Simulation summary

DFT (PBEsol) predicts that LaTi$_{2}$ScO$_{6}$ (#8) has a ⟨d⟩ from the Sc site to its 2 NNs of 2.102 Å.